Computed values

Within r²SCAN, triclinic ordered Cs0.5Rb0.5Hg [P-1, no. 2] is found to have an average distance from Rb to its 13 nearest neighbors of 4.186 angstrom.